Calculated properties

DFT-HSE06 gives CuO<sub>4</sub>Re (I4<sub>1</sub>cd, #110) a calculated smallest direct gap of 2.995 eV, a shear modulus (Hill average) of 10.68 GPa, a Young's modulus (Hill average) of 29.08 GPa, an elastic constant C11 of 49.28 GPa, an elastic constant C12 of 18.29 GPa and an elastic constant C13 of 32.99 GPa.
DD-RSH-CAM gives Rb3KCu2Sb2 (Pm) (-3.6% uniaxial strain along [100], other dimensions held) a calculated smallest direct gap of 2.151 eV.
DFT-r2SCAN predicts that Cd<sub>5</sub>MgSTe<sub>5</sub> (Pmm2, #25) has a calculated smallest direct gap of 1.318 eV.
DD-r2SCANH predicts that C<sub>2</sub>H<sub>7</sub>N<sub>3</sub>S<sub>2</sub> (P-1, #2) (at 1 GPa) has a calculated smallest direct gap of 3.297 eV.
N12-SX predicts that C<sub>5</sub>FeO<sub>5</sub> (C2/c, #15) (at 4 GPa) has a calculated smallest direct gap of 4.743 eV.
DFT-PBEsol predicts that MgSc<sub>2</sub>Se<sub>6</sub>Si (R-3, #148) has a calculated smallest direct gap of 0.713 eV.
DFT-r2SCAN predicts that AsF<sub>3</sub>Ge<sub>3</sub>O<sub>4</sub> (R3, #146) (at 8 GPa) has a calculated smallest direct gap of 3.898 eV.
DFT-HSE06 predicts that Cl<sub>4</sub>H<sub>2</sub>Si<sub>2</sub> (P2<sub>1</sub>/c, #14) (+1.5% uniaxial strain along [001]) has a calculated smallest direct gap of 5.812 eV.
r2SCANh predicts that AlGaSe<sub>4</sub>Sr (P4/nbm, #125) has a calculated smallest direct gap of 3.152 eV.
DFT-HSE06 predicts that AsCuLaMgP (Cm, #8) has a calculated smallest direct gap of 1.762 eV.
PBE0 gives ordered YSc<sub>0.5</sub>Ga<sub>0.5</sub>N<sub>2</sub> (Cmmm, #65) (on the lattice of Y2ScInN4) a calculated smallest direct gap of 2.346 eV.
DFT-HSE06 predicts that ordered Si<sub>0.5</sub>Sn<sub>0.5</sub> (P3m1, #156) has a calculated smallest direct gap of 0.918 eV and a hole mass (harmonic mean over directions) of 0.134 m_e.